Computed values

formula; symmetry; case; method; result
Sn7Si5; C2; -; r²SCAN; softest optical mode frequency at q = 0 (negative if unstable) 52.75 cm⁻¹
CoNi3SiGe3; Pm; -; GGA-PBEsol; "shortest bond length from Co to its first coordination sphere 2.302 angstrom; maximum first-shell Co–neighbour separation r_max 2.792 angstrom"
NbP; P-6m2, #187; under biaxial strain of +1.5% in the (0001) plane, other dimensions fixed; WC; "near-Fermi-level density of states (DOS, window half-width ≈ 0.2 eV) 0.280 states/eV per atom; ⟨v_F⟩ 3.111 10⁵ m/s"
Ni6Pt3Fe2Mn; Pmm2, #25; -; r²SCAN; enthalpy of formation -0.3 eV atom⁻¹